First-principles data

Crystal; Symmetry; System; Functional; Remark; γ_surf [J m-2]
Rb2AgBiCl6; I4/m; (100) surface, 7.3 Å film; DFT (LDA); doubtful: it includes the strain energy of another functional's geometry; 0.31
La5IrGa2(100); Pbam; t_film = 7.9 Å; DFT (r2SCAN); -; 0.73
BaPdO3(10-10); P6_3mc; t_film = 14.7 Å; DFT (LDA); doubtful: it includes the strain energy of another functional's geometry; 0.74
Cs2K2HgSb2(11-20); R-3m; t_film = 9.1 Å; HISS; doubtful: it includes the strain energy of another functional's geometry; 0.22